TaH3_ads → TaH2_ads + H_ads on silicon-terminated TaSi2(10-12) / harmonic transition-state theory on RPBE//rev-vdW-DF2 (remark: the surface itself rearranges) / log10 of the forward rate coefficient in s⁻¹ at 200 °C 11.5 / log10 of the forward rate coefficient in s⁻¹ at 300 °C 11.8 / log10 of the forward rate coefficient in s⁻¹ at 400 °C 12.0 / log10 of the site-normalized backward rate constant in s⁻¹ at unit coverages, 300 °C 12.0
reaction SiI* → I* + Si* on Ni/Si-terminated NiSi(010) (axes b < a < c) / harmonic transition-state theory on RPBE//rev-vdW-DF2 (remark: the saddle is mainly another motion than the bond's breaking) / log10 of the forward rate coefficient in s⁻¹ at 200 °C 8.0 / log10 of the forward rate coefficient in s⁻¹ at 300 °C 8.8 / log10 of the forward rate coefficient in s⁻¹ at 400 °C 9.4 / log10 of the site-normalized backward rate constant in s⁻¹ at unit coverages, 300 °C 9.6
the reaction C2H5* → C2H4* + H* on Al-terminated RuAl(100) precovered with 9.3 Al per nm², 1.07 nm² cell / harmonic transition-state theory on r²SCAN+rVV10//rev-vdW-DF2 (remark: the same calculation in rev-vdW-DF2 missed its lab check on clean surfaces' barriers) / log10 of the forward rate coefficient in s⁻¹ at 200 °C -2.4 / log10 of the forward rate coefficient in s⁻¹ at 300 °C 0.1 / log10 of the forward rate coefficient in s⁻¹ at 400 °C 1.9 / log10 of the site-normalized backward rate constant in s⁻¹ at unit coverages, 300 °C 2.7
the reaction CH3OH* → CH3O* + H* on Mo(110) precovered with 6.2 Br per nm², 1.12 nm² cell / harmonic transition-state theory on rev-vdW-DF2 (remark: this method missed its lab check on clean surfaces' barriers) / log10 of the forward rate coefficient in s⁻¹ at 200 °C 10.5 / log10 of the forward rate coefficient in s⁻¹ at 300 °C 11.0 / log10 of the forward rate coefficient in s⁻¹ at 400 °C 11.4 / log10 of the site-normalized backward rate constant in s⁻¹ at unit coverages, 300 °C -0.9
reaction Zr(CH3)* → Zr* + CH3* on Si-terminated ZrSi2(021) (axes c < a < b) / harmonic transition-state theory on r²SCAN+rVV10//rev-vdW-DF2 (remark: the same calculation in rev-vdW-DF2 missed its lab check on barriers; an earlier saddle may be higher) / log10 of the forward rate coefficient in s⁻¹ at 200 °C 8.7 / log10 of the forward rate coefficient in s⁻¹ at 300 °C 9.1 / log10 of the forward rate coefficient in s⁻¹ at 400 °C 9.4 / log10 of the site-normalized backward rate constant in s⁻¹ at unit coverages, 300 °C 6.6
CNC(CH3)NC* dissociation to CNC(CH2)NC* + H* on the CoSi(100) surface exposing both Co and Si / harmonic transition-state theory on RPBE//rev-vdW-DF2 / log10 of the forward rate coefficient in s⁻¹ at 200 °C -2.6 / log10 of the forward rate coefficient in s⁻¹ at 300 °C -0.1 / log10 of the forward rate coefficient in s⁻¹ at 400 °C 1.7 / log10 of the site-normalized backward rate constant in s⁻¹ at unit coverages, 300 °C 1.9
the reaction CH3CH(CH3)NC(CH3)NC(CH3)CH3* + O* → CH3CH(CH3)NC(CH3)NC(CH2)CH3* + OH* on Cu(111) / harmonic transition-state theory on r²SCAN+rVV10//rev-vdW-DF2 (remark: the same calculation in rev-vdW-DF2 missed its lab check on barriers) / log10 of the forward rate constant in s⁻¹ at 200 °C, per site at unit coverages 11.8 / log10 of the forward rate constant in s⁻¹ at 300 °C, per site at unit coverages 12.0 / log10 of the forward rate constant in s⁻¹ at 400 °C, per site at unit coverages 12.2 / log10 of the site-normalized backward rate constant in s⁻¹ at unit coverages, 300 °C 4.1
Ti(NH2)Cl* dissociation to Ti(NH2)* + Cl* on the TiN(100) surface exposing both N and Ti / harmonic transition-state theory on optB88-vdW//rev-vdW-DF2 (remark: the same calculation in rev-vdW-DF2 missed its lab check on barriers) / log10 of the forward rate coefficient in s⁻¹ at 200 °C -4.2 / log10 of the forward rate coefficient in s⁻¹ at 300 °C -1.2 / log10 of the forward rate coefficient in s⁻¹ at 400 °C 0.9 / log10 of the site-normalized backward rate constant in s⁻¹ at unit coverages, 300 °C 12.2
breakup of surface-bound CCHCO into adsorbed CHC and CO fragments on the (111) face of iridium already carrying 4.8 CH3C per square nanometer, 1.03 nm² cell / harmonic transition-state theory on RPBE//rev-vdW-DF2 / log10 of the forward rate coefficient in s⁻¹ at 200 °C 5.1 / log10 of the forward rate coefficient in s⁻¹ at 300 °C 6.6 / log10 of the forward rate coefficient in s⁻¹ at 400 °C 7.7 / log10 of the site-normalized backward rate constant in s⁻¹ at unit coverages, 300 °C 3.7
CH2C(O)CHCCHCH* dissociation to CH2C(O)CHCCHC* + H* at the (111) surface of rhodium / harmonic transition-state theory on r²SCAN+rVV10//rev-vdW-DF2 (remark: the same calculation in rev-vdW-DF2 missed its lab check on barriers; the slab's lower magnetic state isn't used) / log10 of the forward rate coefficient in s⁻¹ at 200 °C 8.7 / log10 of the forward rate coefficient in s⁻¹ at 300 °C 9.5 / log10 of the forward rate coefficient in s⁻¹ at 400 °C 10.0 / log10 of the site-normalized backward rate constant in s⁻¹ at unit coverages, 300 °C 8.5
reaction Ti(N(CH3)2)2* + H* → Ti(N(CH3)2)* + HN(CH3)2* on Si-terminated C49-TiSi2(021) (axes a < c < b) / harmonic transition-state theory on RPBE//rev-vdW-DF2 (remark: the saddle is only one stage's, and another may be higher; DFT didn't follow the whole path) / log10 of the forward rate constant in s⁻¹ at 200 °C, per site at unit coverages 0.7 / log10 of the forward rate constant in s⁻¹ at 300 °C, per site at unit coverages 3.1 / log10 of the forward rate constant in s⁻¹ at 400 °C, per site at unit coverages 4.8 / log10 of the site-normalized backward rate constant in s⁻¹ at unit coverages, 300 °C 0.9
step TiHBr3* + H* → TiBr3* + H2* on Al3Ti(110) with Al termination / harmonic transition-state theory on optB88-vdW//rev-vdW-DF2 (remark: the same calculation in rev-vdW-DF2 missed its lab check on barriers; the saddle is only one stage's, and another may be higher; DFT didn't follow the whole path) / log10 of the forward rate constant in s⁻¹ at 200 °C, per site at unit coverages 3.9 / log10 of the forward rate constant in s⁻¹ at 300 °C, per site at unit coverages 5.6 / log10 of the forward rate constant in s⁻¹ at 400 °C, per site at unit coverages 6.8
CH3C(CH3)N(ads) → CH3C(CH2)N(ads) + H(ads) on Al-terminated θ-phase CuAl2(001) / harmonic transition-state theory on optB88-vdW//rev-vdW-DF2 (remark: the same calculation in rev-vdW-DF2 missed its lab check on barriers) / log10 of the forward rate coefficient in s⁻¹ at 200 °C 4.5 / log10 of the forward rate coefficient in s⁻¹ at 300 °C 6.1 / log10 of the forward rate coefficient in s⁻¹ at 400 °C 7.2 / log10 of the site-normalized backward rate constant in s⁻¹ at unit coverages, 300 °C 6.2
AlH2I* → AlH2* + I* step on the Al-terminated γ-TiAl(110) slab / harmonic transition-state theory on optB88-vdW//rev-vdW-DF2 (remark: the same calculation in rev-vdW-DF2 missed its lab check on barriers; a bond is so stretched that an adsorbate may be little more than its pieces) / log10 of the forward rate coefficient in s⁻¹ at 200 °C 8.9 / log10 of the forward rate coefficient in s⁻¹ at 300 °C 9.6 / log10 of the forward rate coefficient in s⁻¹ at 400 °C 10.1
RuO2* dissociation to RuO* + O* at the (10-11) surface of ruthenium / harmonic transition-state theory on optB88-vdW//rev-vdW-DF2 (remark: the same calculation in rev-vdW-DF2 missed its lab check on barriers) / log10 of the forward rate coefficient in s⁻¹ at 200 °C 6.2 / log10 of the forward rate coefficient in s⁻¹ at 300 °C 7.5 / log10 of the forward rate coefficient in s⁻¹ at 400 °C 8.4 / log10 of the site-normalized backward rate constant in s⁻¹ at unit coverages, 300 °C 6.6 / log10 of the reactive sticking coefficient at 300 °C 0.0
conversion of adsorbed cyclo[C(CH)CHCHCHCH] into adsorbed CHCHCHCHCCH on the Si-terminated (011) face of PtSi (axis order b < a < c) / harmonic transition-state theory on RPBE//rev-vdW-DF2 / log10 of the forward rate coefficient in s⁻¹ at 200 °C -3.7 / log10 of the forward rate coefficient in s⁻¹ at 300 °C -0.5 / log10 of the forward rate coefficient in s⁻¹ at 400 °C 1.6 / log10(k_−1/s⁻¹), reverse step, T = 300 °C 1.8
fragmentation of the cyclic adsorbate C(CH2CH3)(SiH2)CHCHCHCH into ethyl-Cp and SiH2 adspecies on the silicon-terminated (111) facet of CoSi2 / harmonic transition-state theory on optB88-vdW//rev-vdW-DF2 (remark: the same calculation in rev-vdW-DF2 missed its lab check on barriers) / log10 of the forward rate coefficient in s⁻¹ at 200 °C 8.5 / log10 of the forward rate coefficient in s⁻¹ at 300 °C 9.3 / log10 of the forward rate coefficient in s⁻¹ at 400 °C 9.9 / log10 of the site-normalized backward rate constant in s⁻¹ at unit coverages, 300 °C 5.0
the reaction Ta(CH3)Cl* → Ta(CH3)* + Cl* on N-terminated ε-TaN(10-11) / harmonic transition-state theory on rev-vdW-DF2 (remark: this method missed its lab check on barriers) / log10 of the forward rate coefficient in s⁻¹ at 200 °C 7.3 / log10 of the forward rate coefficient in s⁻¹ at 300 °C 8.4 / log10 of the forward rate coefficient in s⁻¹ at 400 °C 9.2 / log10 of the site-normalized backward rate constant in s⁻¹ at unit coverages, 300 °C 8.1
CHNH* dissociation to HCN* + H* on the CoAl(110) surface exposing both Al and Co / harmonic transition-state theory on RPBE//rev-vdW-DF2 (remark: may include the slab's own magnetism) / log10 of the forward rate coefficient in s⁻¹ at 200 °C 1.5 / log10 of the forward rate coefficient in s⁻¹ at 300 °C 3.6 / log10 of the forward rate coefficient in s⁻¹ at 400 °C 5.1 / log10 of the site-normalized backward rate constant in s⁻¹ at unit coverages, 300 °C -1.0
surface reaction SiH2Cl2(a) → SiHCl2(a) + H(a) on the Si termination of HfSi(210) (unit cell axes b < c < a) / harmonic transition-state theory on RPBE//rev-vdW-DF2 (remark: it probably has a faster way to split) / log10 of the forward rate coefficient in s⁻¹ at 200 °C 11.2 / log10 of the forward rate coefficient in s⁻¹ at 300 °C 11.6 / log10 of the forward rate coefficient in s⁻¹ at 400 °C 11.8 / log10 of the site-normalized backward rate constant in s⁻¹ at unit coverages, 300 °C 9.9 / log10 of the reactive sticking coefficient at 300 °C -0.3
Al(CH3)2Cl* → Al(CH3)Cl* + CH3* on Al/Ir-terminated IrAl(110) / harmonic transition-state theory on optB88-vdW//rev-vdW-DF2 (remark: the same calculation in rev-vdW-DF2 missed its lab check on barriers; only an estimate, as no saddle converged) / log10 of the forward rate coefficient in s⁻¹ at 200 °C 12.9 / log10 of the forward rate coefficient in s⁻¹ at 300 °C 13.1 / log10 of the forward rate coefficient in s⁻¹ at 400 °C 13.1 / log10 of the site-normalized backward rate constant in s⁻¹ at unit coverages, 300 °C 9.7 / log10 of the reactive sticking coefficient at 300 °C 0.0
the reaction CH3C(O)CHC(CH2)O* → CH3C(O)CHCCH2* + O* on Al/Sc-terminated Al3Sc(111) / harmonic transition-state theory on RPBE//rev-vdW-DF2 / log10 of the forward rate coefficient in s⁻¹ at 200 °C 5.1 / log10 of the forward rate coefficient in s⁻¹ at 300 °C 6.3 / log10 of the forward rate coefficient in s⁻¹ at 400 °C 7.2 / log10 of the site-normalized backward rate constant in s⁻¹ at unit coverages, 300 °C -5.2
elementary step SiClCH3* + * → SiCH3* + Cl* on Mo3Si(110) with Si termination / harmonic transition-state theory on optB88-vdW//rev-vdW-DF2 (remark: the same calculation in rev-vdW-DF2 missed its lab check on barriers) / log10 of the forward rate coefficient in s⁻¹ at 200 °C 10.0 / log10 of the forward rate coefficient in s⁻¹ at 300 °C 10.6 / log10 of the forward rate coefficient in s⁻¹ at 400 °C 11.0 / log10 of the site-normalized backward rate constant in s⁻¹ at unit coverages, 300 °C 10.3
the reaction SiFI3* → SiI3* + F* on Si-terminated tetragonal MoSi2(112) / harmonic transition-state theory on r²SCAN+rVV10//rev-vdW-DF2 (remark: the same calculation in rev-vdW-DF2 missed its lab check on barriers; an adsorbate has partly split; the path may rise further; a lower path, on which other bonds change too, may exist; the barrier may be far too high, as the path may not begin at the reactant's lowest pose; only an estimate, as no saddle converged) / log10 of the forward rate coefficient in s⁻¹ at 200 °C -9.0 / log10 of the forward rate coefficient in s⁻¹ at 300 °C -5.5 / log10 of the forward rate coefficient in s⁻¹ at 400 °C -3.0